{"compound": "amorphous HfO2 with 6.7 F per nm²", "system": "reaction F* + Hf(NEtMe)4 → NEtMe* + HfF(NEtMe)3 (Hf(NEtMe)4 = tetrakis(ethylmethylamido)hafnium), 1.19 nm² cell", "method": "ωB97M-V//r²SCAN+rVV10", "remark": "not checked against measurements; one patch of a glass that a learned potential made; the slab has a lower form", "adsorbed-product state energy with respect to the isolated reactants [eV]": -2.67, "reaction energy between isolated reactants and isolated products [eV]": -0.33, "by-product desorption energy [eV]": 2.33}
{"compound": "TiN(111) covered by a complete O layer continuing the N sublattice, with H on one third of the O atoms", "system": "reaction CoCp(CO)2 → Co(C5H5)(CO)* + CO (CoCp(CO)2 = dicarbonyl(cyclopentadienyl)cobalt), 0.93 nm² supercell", "method": "optB88-vdW//r²SCAN+rVV10", "remark": "not checked against measurements; a structure isn't fully relaxed", "adsorbed-product state energy with respect to the isolated reactants [eV]": 0.68, "by-product desorption energy [eV]": 0.31}
{"compound": "amorphous Si3N4 with surface densities of 4.3 NH2 and 4.3 NH per nm²", "system": "reaction N-H* + Ru(tmm)(CO)3 → N-Ru(CO)3(tmm·H)* (Ru(tmm)(CO)3 = tricarbonyl(trimethylenemethane)ruthenium) at a full inhibitor layer of phenol (bound by phenol → C6H5O* + H*; 1.7 per nm²), less one molecule per cell,, 1.16 nm² supercell", "method": "optB88-vdW//r²SCAN+rVV10", "remark": "not checked against measurements; its edge-sharing tetrahedra may be unusually reactive; one patch of a glass that a learned potential made; the slab has a lower form", "adsorbed-product state energy with respect to the isolated reactants [eV]": -0.59}
{"compound": "Co(0001) with 1 ML of H in fcc hollow sites", "system": "reaction MoO2Cl2 → MoO2Cl* + Cl*, 0.84 nm² supercell", "method": "rev-vdW-DF2//r²SCAN+rVV10", "remark": "not checked against measurements", "adsorbed-product state energy with respect to the isolated reactants [eV]": 0.96}
{"compound": "Si0.5Ge0.5(100)-(2×1), with one Cl on each dimer atom", "system": "reaction GeCl4 → GeCl3* + Cl* (opening one of the surface's Si-Ge bonds), 1.22 nm² cell", "method": "optB88-vdW//r²SCAN+rVV10", "remark": "not checked against measurements; one random arrangement of the alloy", "adsorbed-product state energy with respect to the isolated reactants [eV]": 0.48}
{"compound": "amorphous MoO3 with an OH density of 4.1 nm⁻², as a model of native Mo oxide", "system": "reaction [C5H5N]* + Ru(tmm)(CO)3 → [C5H5N]Ru(tmm)(CO)2* + CO (Ru(tmm)(CO)3 = tricarbonyl(trimethylenemethane)ruthenium) at a full inhibitor layer of pyridine (bound by pyridine → C5H4N* + H*; 2.0 per nm²), less one molecule per cell,, 1.46 nm² supercell", "method": "HSE06-D3(BJ)//r²SCAN+rVV10", "remark": "not checked against measurements; one patch of a glass that a learned potential made", "adsorbed-product state energy with respect to the isolated reactants [eV]": 1.30}
{"compound": "bare RuO2(110) surface", "system": "reaction HfCl4 → HfCl3* + Cl* at a full inhibitor layer of aniline (bound by aniline → C6H6N* + H*; 1.7 per nm²), 1.18 nm² supercell", "method": "rev-vdW-DF2//r²SCAN+rVV10", "remark": "not checked against measurements; its electronic state is in doubt; r2SCAN+rVV10's magnetism here may be an artefact; the inhibitors move aside, over an unknown barrier", "adsorbed-product state energy with respect to the isolated reactants [eV]": -2.81}
{"compound": "Si(100)-(2×1), with one H on each dimer atom, carrying the product of Si-H* + Mo(NMe2)4 → Si-Mo(NMe2)3* + HNMe2", "system": "reaction Mo(NMe2)3* + H2 → MoH(NMe2)2* + HNMe2, 1.18 nm² supercell", "method": "optB88-vdW//r²SCAN+rVV10", "remark": "not checked against measurements; the precursor's own reaction is doubtful", "adsorbed-product state energy with respect to the isolated reactants [eV]": 0.29, "reaction energy between isolated reactants and isolated products [eV]": 1.06, "by-product desorption energy [eV]": 0.78}
{"compound": "amorphous SiO2 surface with an OH density of 4.1 nm⁻²", "system": "reaction C8H18O3P* + H2O → OctPO3H2 + OH* at a full inhibitor layer of octylphosphonic acid (bound by OctPO3H2 + OH* → PC8H18O3* + H2O; 4.1 per nm²), 1.45 nm² supercell", "method": "optB88-vdW//r²SCAN+rVV10", "remark": "r2SCAN+rVV10 missed its lab check on layers' densities and losses; one patch of a glass that a learned potential made; the reference surface relaxed to a lower form; the slab has a lower form", "adsorbed-product state energy with respect to the isolated reactants [eV]": -0.46, "reaction energy between isolated reactants and isolated products [eV]": 1.34, "by-product desorption energy [eV]": 1.80}
{"compound": "rutile SnO2(110) bearing 4.7 on-top (terminal) OH and 4.7 bridging OH per square nanometre", "system": "reaction O-H* + MoOCl4 → O-MoCl4(OH)*, 1.29 nm² supercell", "method": "optB88-vdW//r²SCAN+rVV10", "remark": "not checked against measurements; other bonds change too; sensitive to the slab's thickness", "adsorbed-product state energy with respect to the isolated reactants [eV]": -0.44}
{"compound": "bare Ru(0001)", "system": "reaction Ru(EtCp)2 → C14H17Ru* + H* (by C-H scission; Ru(EtCp)2 = bis(ethylcyclopentadienyl)ruthenium) at a full inhibitor layer of (diethylamino)trimethylsilane (bound by SiMe3(NEt2) → SiC7H18N* + ½ H2; 1.9 per nm²), less one molecule per cell,, 1.57 nm² cell", "method": "r²SCAN+rVV10", "remark": "not checked against measurements; the inhibitors move aside, over an unknown barrier", "adsorbed-product state energy with respect to the isolated reactants [eV]": -2.36}
{"compound": "H-terminated Ge(100)-(2×1), one H per surface dimer atom", "system": "reaction PH2(tBu) → PH2* + tBu* (PH2(tBu) = (tert-butyl)phosphine), 1.28 nm² supercell", "method": "r²SCAN+rVV10", "remark": "not checked against measurements", "adsorbed-product state energy with respect to the isolated reactants [eV]": 1.03}
{"compound": "bare copper(111)", "system": "reaction Ta(NtBu)(NMe2)3 → C10H26N4Ta* + H* (by C-H scission; Ta(NtBu)(NMe2)3 = (tert-butylimido)tris(dimethylamido)tantalum), 1.48 nm² supercell", "method": "r²SCAN+rVV10", "remark": "not checked against measurements", "annealed-surface reaction energy, separated reactants to adsorbed products [eV]": -1.63}
{"compound": "(2×1)-O/W(110) with 1/2 ML of O at 3-fold sites", "system": "reaction Mo(CO)6 → Mo(CO)5* + CO*, 1.13 nm² supercell", "method": "RPBE//r²SCAN+rVV10", "remark": "not checked against measurements", "annealed-surface reaction energy, separated reactants to adsorbed products [eV]": 1.03}
{"compound": "bare molybdenum(110)", "system": "reaction AlCl3 → AlCl* + Cl* + Cl*, 1.12 nm² supercell", "method": "rev-vdW-DF2//r²SCAN+rVV10", "remark": "not checked against measurements", "adsorbed-product state energy with respect to the isolated reactants [eV]": -3.55}
{"compound": "Cu2O(100) with 5.6 bridging OH per nm² (a model of copper's native oxide), carrying the product of O-H* + Ru(acac)2(CO)2 → O-Ru(acac)(CO)2* + Hacac", "system": "reaction Ru(acac)(CO)2* + H2 → RuH(CO)2* + Hacac, 1.43 nm² cell", "method": "rev-vdW-DF2//r²SCAN+rVV10", "remark": "not checked against measurements; the precursor's own reaction is doubtful; the reference surface relaxed to a lower form; the surface rearranged as it relaxed", "adsorbed-product state energy with respect to the isolated reactants [eV]": -0.74, "reaction energy between isolated reactants and isolated products [eV]": 0.66, "overall energy change from isolated reactants to isolated products (with annealing of the surface) [eV]": 0.56, "by-product desorption energy [eV]": 1.40}
{"compound": "amorphous InGaZnO4 with 6.9 OH per nm²", "system": "reaction RuCp2 → Ru(C5H5)* + C5H5* (RuCp2 = bis(cyclopentadienyl)ruthenium), 1.16 nm² cell", "method": "r²SCAN+rVV10", "remark": "not checked against measurements; one patch of a glass that a learned potential made; other bonds change too; the slab has a lower form", "adsorbed-product state energy with respect to the isolated reactants [eV]": 1.04}
{"compound": "hydroxylated wurtzite ZnO(0001), with 5.6 bridging OH per nm²", "system": "reaction [C4H9S]* + HfCl4 → Cl* + [C4H9S]HfCl3* at a full inhibitor layer of butanethiol (bound by BuSH + OH* → C4H9S* + H2O; 5.5 per nm²), 1.44 nm² cell", "method": "rev-vdW-DF2//r²SCAN+rVV10", "remark": "not checked against measurements; in the adsorbed product the ligand only bridges to the surface; other bonds change too; the polar slab has an unscreened field", "adsorbed-product state energy with respect to the isolated reactants [eV]": 1.01}
{"compound": "amorphous Ta2O5 with 4.7 OH per nm² after the reaction O-H* + Ru(EtCp)(dmpd) → O-Ru(EtCp)* + Hdmpd", "system": "reaction Ru(EtCp)* + H2 → RuH* + EtCpH, 1.27 nm² supercell", "method": "ωB97M-V//r²SCAN+rVV10", "remark": "not checked against measurements; a structure isn't fully relaxed; one patch of a glass that a learned potential made; the precursor's own reaction is doubtful; the slab has a lower form", "reaction energy between isolated reactants and isolated products [eV]": 3.98}
{"compound": "clean c-TaN(100), distorted", "system": "reaction Ta(NMe2)5 → Ta(NMe2)4* + NMe2* (Ta(NMe2)5 = pentakis(dimethylamido)tantalum), 1.54 nm² supercell", "method": "rev-vdW-DF2//r²SCAN+rVV10", "remark": "not checked against measurements; a structure isn't fully relaxed; its electronic state is in doubt; the ideal slab's distortion is peculiar to this cell", "adsorbed-product state energy with respect to the isolated reactants [eV]": -4.28}
{"compound": "hydroxylated monoclinic ZrO2(-111), with 4.5 bridging OH per nm²", "system": "reaction O-H* + Ru(EtCp)(dmpd) → O-Ru(dmpd)* + EtCpH (Ru(EtCp)(dmpd) = (2,4-dimethylpentadienyl)(ethylcyclopentadienyl)ruthenium), 1.33 nm² cell", "method": "rev-vdW-DF2//r²SCAN+rVV10", "remark": "not checked against measurements", "adsorbed-product state energy with respect to the isolated reactants [eV]": 0.20, "reaction energy between isolated reactants and isolated products [eV]": 1.70, "by-product desorption energy [eV]": 1.49}
{"compound": "bare Rh(111)", "system": "reaction MoO2Cl2 → MoO2Cl* + Cl* at a full inhibitor layer of (dimethylamino)trimethylsilane (bound by SiMe3(NMe2) → SiC5H14N* + ½ H2; 2.0 per nm²), less one molecule per cell,, 0.99 nm² cell", "method": "r²SCAN+rVV10", "remark": "not checked against measurements; r2SCAN+rVV10's magnetism here may be an artefact", "adsorbed-product state energy with respect to the isolated reactants [eV]": -3.07}
{"compound": "4H-SiC(0001):H (one Si–H bond per topmost Si)", "system": "reaction Si-H* + MoCl5 → Si-MoCl4* + HCl, 0.98 nm² supercell", "method": "optB88-vdW//r²SCAN+rVV10", "remark": "not checked against measurements; on the hexagonally stacked one of this polytype's two terraces", "reaction energy between isolated reactants and isolated products [eV]": 1.46}
{"compound": "bare NiAl(110)", "system": "reaction MoCl5 → MoCl4* + Cl* at a full inhibitor layer of butanethiol (bound by BuSH → C4H9S* + ½ H2; 6.5 per nm²), 0.92 nm² cell", "method": "r²SCAN+rVV10", "remark": "not checked against measurements; a surface atom is drawn up, over an unknown barrier; the inhibitors move aside, over an unknown barrier", "adsorbed-product state energy with respect to the isolated reactants [eV]": 0.25}